{"formula": "Zn7S2Te5", "sg": "R3m", "xc": "HSE06 hybrid DFT", "theoretical maximum bandgap in the neighbourhood of the Fermi energy [eV]": 1.269, "theoretical HOMO-LUMO gap [eV]": 1.269}
{"formula": "monoclinic TaSn3SSe7", "sg": "Pm, No. 6", "case": "O_i×, simulation box of 24 atoms", "xc": "HSE03", "DOS within ~0.4 eV of EF [states/eV per atom]": 0.122}
{"formula": "TiNi8", "sg": "I4/mmm", "xc": "PBEsol+DMFT", "largest screened d-shell local moment in the paramagnetic phase [μ_B]": 0.189, "maximum short-time (τ = 0) d-shell moment [μ_B]": 1.610, "m*/m_band": 1.831}
{"formula": "tetragonal PtAu", "sg": "P4/nmm, No. 129", "xc": "WC", "DOS within ~0.2 eV of EF [states/eV per atom]": 0.964, "Fermi-surface average of vF [10⁵ m/s]": 3.844}